Calculated properties

crystal; space group; method; remark; energy of mixing from ZrRe2 and TiRe2 in the P63/mmc structure [meV/atom]
hexagonal ZrTiRe4; P63mc; LDA; doubtful: it includes the strain energy of another functional's geometry; 4.127